Q: What does DFT (PBEsol) give for Se substituting for As (next to 4 In) in In3Ga2As2Sb3 [C2] (1 in 6)?
A: The energy of substitution is -0.11 eV.

Q: What does WC give for F<sub>B</sub> in hexagonal hafnium diboride (1 in 16) (remark: doubtful: it includes the strain energy of another functional's geometry)?
A: The energy of substitution is 3.32 eV.

Task: estimate the hybrid DFT (HSE06) result for Mg<sub>Nb</sub> (12-fold site) in Nb<sub>3</sub>B<sub>2</sub> [#127] (1 in 18).
Answer: energy of substitution 1.72 eV

Task: estimate the DFT (PBEsol) result for Pb<sub>As</sub> (site 4 of 4) in Zr<sub>7</sub>As<sub>4</sub> [#2] (1 in 16).
Answer: energy of substitution 2.61 eV